Calculations on K2CuNbS4 (No. 70) with strained cells' levels (r2SCAN, without spin-orbit coupling) yield a deformation potential E_def of the valence band of 1.1 eV.
With strained cells' levels (r2SCAN, without spin-orbit coupling), we obtain for MgSiAsP (No. 24) a deformation potential E_def of the valence band of 2.2 eV.
With strained cells' levels (r2SCAN, without spin-orbit coupling), we obtain for Sr2Ca2Sb2O (I4/mmm) a deformation potential E_def of the valence band of 3.1 eV.
With strained cells' levels (r2SCAN, without spin-orbit coupling), we obtain for Cu2GaAlTe4 (No. 82) a deformation potential E_def of the valence band of 1.8 eV.